Computed values

At the PBE+D3(BJ) level, MgSnO2 (P4mm) (at a pressure of 1 GPa) shows a mean atomic volume of 16.4 Å^3/atom.
At the MACE-MPA-0 (machine-learned potential) level, Sn3Ge3Si4 (Imm2) shows an elastic Debye temperature θD of 255.0 K.
According to GGA-PBEsol, Sr3Ru2O5Br2 (I4/mmm) ((001)-plane biaxial strain: +3%) has a near-Fermi-level density of states (DOS, window half-width ≈ 0.4 eV) of 0.660 states/eV per atom, a total energy per atom referenced to zero strain of 10.11 meV per atom and a mean biaxial stress (tension positive) of 3.407 GPa.
According to HSE06 hybrid DFT, PbCdS2 (R-3m) (on the lattice of PbCdSe2) has a calculated smallest direct gap of 1.659 eV.